## bare Ta(110), etch step HBr(g) → Br (on 3 Ta) + H (on 3 Ta) (HBr breaking its H-Br bond), 1.23 nm² cell
RPBE//r²SCAN+rVV10 results
remark: not checked against measurements
reaction energy (from the separated reactants to the product): -2.92 eV

## CH₃C(N)(O)N(ads) → CH₃C(O)N(ads) + N(ads) on the Cu(111) surface
RPBE//rev-vdW-DF2 results
remark: not checked against measurements
reaction energy (each species adsorbed separately): -1.38 eV

## the reaction CH2CHO* + O* → CH2CO* + OH* on Ir(111)
RPBE//rev-vdW-DF2 results
remark: not checked against measurements
reaction energy (each species adsorbed separately): -0.13 eV

## Si₃₆O₇₅H₆ model of amorphous SiO₂ with a 1:6 OH-to-Si ratio, reaction Si-OH + NH3 → Si-NH2 + H2O of one molecule with one Si-OH bond, for one reaction site picked to give a low-energy transition state, where O joining 1 H and 1 Si at 125° is displaced from Si bonded to 4 O, breaking a 1.61 Å bond
rev-vdW-DF2 on r²SCAN+rVV10 geometries results
remark: the same calculation in r2SCAN+rVV10 missed its lab check on reaction energies; the glass is a bond-switching model
reaction energy (from the free gas and the empty glass, with the by-product removed to the gas, negative if favourable): 0.55 eV

## RuAl(110) with 1.0 Cl per nm² on its terrace, etch step *Al + *Cl → AlCl(g) (the Al is an adatom, and takes Cl from the terrace), 1.00 nm² cell
r²SCAN+rVV10 results
remark: not checked against measurements; r2SCAN+rVV10's magnetism here may be an artefact
reaction energy (to the separated products): 3.21 eV
reaction energy (to the adsorbed products, before desorption): -0.28 eV
desorption energy of the gaseous product: 3.49 eV

## amorphous AlN, reaction Al-N + HBr → Al-Br + H-N of one molecule with one Al-N bond, at one 2.06 Å bond picked as typical, with the attacked Al bonded to 4 N, and the leaving N to 5 Al at angles of 90°, 96°, 110° and 154° to the bond
r²SCAN+rVV10 results
remark: this method missed its lab check on reaction energies; a learned potential made the glass; other bonds change too; the search is unsure in glasses with a metal; the molecule falls apart with no barrier; the attacked bond doesn't fully break; includes a lasting rearrangement of the glass
reaction energy (from the free gas and the empty glass, negative if favourable): 3.49 eV

## reaction Ti(N(CH3)2)2Cl* + AlH(CH3)2Cl* → Ti(N(CH3)2)2(CH3)Cl* + AlH(CH3)Cl* on Al-terminated Al3Ti(110)
optB88-vdW//rev-vdW-DF2 results
remark: this method puts whole depositions too far uphill
reaction energy (each species adsorbed separately): 0.01 eV

## hydrogen-terminated Si(001)-2×1 surface, reaction H(g) + H* → H2(g) (abstraction by a radical) at a surface Ge atom next to Si, lateral cell area of 2.36 nm²
HSE06-D3(BJ)//r²SCAN+rVV10 results
remark: not checked against measurements
reaction energy (from the separated reactants to the separated products): -1.36 eV
reaction energy (from the separated reactants to the adsorbed products, before desorption): -1.40 eV
desorption energy of the gaseous product: 0.05 eV

## a-Si₃N₄ with 4.3 NH₂/nm² and 4.3 NH/nm², etch step (*N)3SiF + HF(g) + H2O(g) → (*N)2SiF2 + *NH + H2O(g) (HF breaking the Si-N back bond, with H2O as the proton's relay), Si site with initial bond lengths Si-F 1.61 Å and Si-N 1.74, 1.74, 1.75 Å, breaking the 1.74 Å bond, 1.16 nm² cell
HSE06-D3(BJ)//r²SCAN+rVV10 with a ωB97M-V cluster correction results
remark: not checked against measurements; its edge-sharing tetrahedra may be unusually reactive; one patch of a glass that a learned potential made; one site of one small amorphous model; the surface is metastable, as it has a lower form
reaction energy (from the separated reactants to the separated products): -1.14 eV
reaction energy (from the separated reactants to the adsorbed products, before desorption): -1.79 eV
desorption energy of the gaseous product: 0.65 eV

## bare Ge(001)-2×1 surface, reaction 2 As (top layer) → As2(g) + a dimer vacancy (desorption of a group V dimer) at the two atoms of one dimer (bare As and bare As), lateral cell area of 2.56 nm²
r²SCAN+rVV10 results
remark: not checked against measurements
reaction energy (to the separated products): 4.69 eV

## amorphous phase of ZrSiO₄, reaction Zr-O + H2O → Zr-OH + H-O of one molecule with one Zr-O bond, one bond chosen for a low-lying TS, d(Zr–O) = 2.07 Å, ∠Zr–O–Zr = 99° and 155° from this bond, 5 O on the attacked Zr, 3 Zr on the leaving O
r²SCAN+rVV10 results
remark: this method missed its lab check on reaction energies; a learned potential made the glass; other bonds change too; the search is unsure in glasses with a metal; the attacked bond doesn't fully break
reaction energy (from the free gas and the empty glass, negative if favourable): -1.25 eV

## *CH₃CH + *O → *CH₃C + *OH on W(110)
RPBE//rev-vdW-DF2 results
remark: not checked against measurements
reaction energy (each species adsorbed separately): 0.23 eV